Bi2Ge3O9 [P6_3/m, hexagonal]
functional: r²SCAN+D3(BJ)
remark: doubtful: it includes the strain energy of another functional's geometry
formation energy: -1.68 eV per atom

KH3O2 [P2_1/c, monoclinic], Cs(K) center, 1 in every 8 substituted
functional: HSE
calculated widest gap near the Fermi level: 5.986 eV
calculated gap between filled and empty levels: 5.986 eV

Cd3SSeTe [P6_3mc, hexagonal], (10-10) surface plane, film 11.3 angstroms in thickness
functional: r²SCAN
electron affinity: 4.25 eV

Pt2Pd12CdAg [I4/mmm, tetragonal]
functional: r²SCAN-L
calculated band gap: 0.00 eV

Sc2Rh4ZnSn [R-3m], (10-10) surface, 6.4 Å film
functional: r²SCAN+rVV10
work function: 3.99 eV

ZrTaSe4 [P-3m1, trigonal]
functional: rVV10
density of states within about 0.4 eV of the Fermi level: 0.396 states/eV per atom

BaGa4O7 [Pmn21], Zn substituting for Ga (site 2 of 2), 1 in 16
functional: r²SCANh
remark: doubtful: the cell isn't fully relaxed
calculated widest gap near the Fermi level: 3.344 eV
calculated gap between filled and empty levels: 0.952 eV
net spin moment of the cell: 1 μB
largest spin moment on one atom: 0.431 μB

zincblende beryllium monosulfide
functional: HSE
lattice constant a: 4.853 Å
lab value: a = 4.87 Å (ZnS type)

CoNi4 [C2/m, monoclinic], (100) surface plane, film 3.5 angstroms in thickness
functional: GGA-PBEsol
density of states within about 0.2 eV of the Fermi level: 1.705 states/eV per atom
spin polarisation near the Fermi level: -79.93 %
largest spin moment on one atom: 1.866 μB

SrPd2InSi [P4/nmm, tetragonal]
functional: MS-B86bl
density of states within about 0.4 eV of the Fermi level: 0.512 states/eV per atom

LaRu2Si2N [I4/mmm, tetragonal], Ge(Si) center, Ge doping level: 5.56%
functional: HSE
density of states within about 0.4 eV of the Fermi level: 0.184 states/eV per atom

Au5Ag [P4/mmm, tetragonal], Mg(Ag) center, 1 in every 4 substituted
functional: optPBE-vdW
density of states within about 0.4 eV of the Fermi level: 0.299 states/eV per atom

BaCu2GaSe4 [I-42m, tetragonal], Ga(Cu)^{×} center, 32-atom cell, chemical potentials of the pure elements
functional: GGA-PBEsol
formation energy: -0.88 eV

In3Te [Pnma, orthorhombic], (001) surface plane, film 12.9 angstroms in thickness
functional: LDA
work function: 4.14 eV

AuInTe2 [Pbcn, orthorhombic]
functional: N12
calculated widest gap near the Fermi level: 1.024 eV
calculated gap between filled and empty levels: 1.024 eV

MgSc2Zn [P4mm]
functional: r²SCAN
density of states within about 0.2 eV of the Fermi level: 0.987 states/eV per atom
mean Fermi velocity: 3.113 10⁵ m/s

HfPd9Zn2 [P4/mmm, tetragonal], Mg(Zn) center, 1 in every 4 substituted
functional: GGA-PBEsol
density of states within about 0.4 eV of the Fermi level: 0.795 states/eV per atom

Ag4TiSiTe6 [Cm, monoclinic]
functional: SevenNet-0 (machine-learned potential)
transverse speed of sound in a polycrystal: 1.215 km/s
elastic Debye temperature: 129.1 K

Ga4Al6P5Sb5 [P1, triclinic], V(Sb)^{×} center (site 3 of 5), calculated in a cell of 40 atoms
functional: HSE
remark: doubtful
calculated widest gap near the Fermi level: 0.392 eV
net spin moment of the cell: 0.999 μB

Nb4MnFe5Al2 [Amm2]
functional: r²SCAN
volume: 13.8 Å³ per atom

Pt2TeSCl4 [P1, triclinic]
functional: rev-vdW-DF2
calculated band gap: 1.30 eV

Cu5Zn2Al, (100)-oriented film, approximately 7 Å in thickness, {110}-oriented in the parent tetragonal frame, indium in place of the outermost aluminum
functional: HSE
remark: doubtful
density of states within about 0.2 eV of the Fermi level: 0.286 states/eV per atom

TiPt5P [P4/mmm]
functional: HISS
density of states within about 0.4 eV of the Fermi level: 0.395 states/eV per atom

In2Ga2P3As [Pm, monoclinic], Ga(As)^{×} center (next to 3 Ga and 1 In), 32-atom cell, chemical potentials of the pure elements
functional: HSE
remark: doubtful: it includes the strain energy of another functional's geometry
formation energy: 2.48 eV

HfNb2B4 [Immm, orthorhombic]
functional: r²SCAN
reflectance at 589 nm: 53.20 %
refractive index at 589 nm: 3.425
refractive index at 193 nm: 1.929
extinction coefficient at 193 nm: 2.172

beta-zirconium monosilicide, Cd(Zr) center, Cd doping level: 8.33%
functional: GGA-PBEsol
density of states within about 0.4 eV of the Fermi level: 0.389 states/eV per atom

Ga4Al4As7Sb [Cm, monoclinic], Ge(Al) center (site 4 of 4), 1 in every 8 substituted
functional: TM
remark: doubtful: it includes the strain energy of another functional's geometry
substitution energy: 1.52 eV

NiCuSn2 [P-3m1, trigonal]
functional: r²SCAN
lattice constant a: 4.019 Å
lattice constant c: 5.061 Å

Yb2Au2Pb [P4/mbm, tetragonal], Sn(Pb) center, 1 in every 6 substituted
functional: GGA-PBEsol
substitution energy: -0.32 eV

Zr2O [P312, trigonal]
functional: r²SCAN+D3(BJ)
density of states within about 0.4 eV of the Fermi level: 0.402 states/eV per atom

La2PdAl6 [P-3m1, trigonal], (10-10) surface plane, film 5.2 angstroms in thickness
functional: GGA-PBEsol
remark: doubtful
density of states within about 0.2 eV of the Fermi level: 0.664 states/eV per atom

LiO2Cl [P4_2/ncm, tetragonal], freestanding sheet, 2 ML
functional: rev-vdW-DF2
cleavage energy: 0.29 J/m²